Computed values

We ran DFT-PBE on Ga4TeS3Se2 (P1) and found that its V/N is 25.5 Å³/atom.
We ran PET-OMat-S+D3(BJ) (machine-learned potential) on Hf2ZrPtS8 (P-1) and found that its V/N is 20.7 Å³/atom.
We ran PBE+D3 on SnSiO4 (C2) and found that its V/N is 17.5 Å³/atom.
When NiPtFe2 (C2/m) is calculated with DFT-PBE, the V/N is 12.8 Å³/atom.
When La4Li4SiGe5 (Cm) is calculated with DFT-PBEsol, the V/N is 20.8 Å³/atom.
When Pb4Pd (Ccce) is calculated with PET-MAD-S 1.6 (machine-learned potential), the V/N is 28.0 Å³/atom.
When GeSi2N4 (P2_1/m) is calculated with PET-OMAD-S (machine-learned potential), the V/N is 11.1 Å³/atom.
We ran AM05 on CdMgO2 (P3m1) and found that its V/N is 14.4 Å³/atom.
We ran DFT (LDA) on SnSi2C3 (Imm2) and found that its V/N is 13.7 Å³/atom.
We ran DFT-PBEsol on Cd4Te3Se (P6_3mc) and found that its V/N is 33.2 Å³/atom.
When AlInO3 (Cm) is calculated with MACE-MPA-0+D3(BJ) (machine-learned potential), the V/N is 11.5 Å³/atom.
We ran DFT-PBEsol on Mg3ZnCd2S3Se3 (Cm) and found that its V/N is 24.7 Å³/atom.
We ran GFN1-xTB (tight binding) on Ga2PAs (P3m1) and found that its V/N is 23.2 Å³/atom.
We ran PBE+D3(BJ) on W3S4Se2 (Cm) and found that its V/N is 18.1 Å³/atom.
We ran DFT-PBEsol on dinickel germanide (Ni2Ge) (P6_3/mmc) and found that its V/N is 11.4 Å³/atom.
When ZnHgMg2S4 (Pm) is calculated with PET-MAD-S 1.6 (machine-learned potential), the V/N is 22.7 Å³/atom.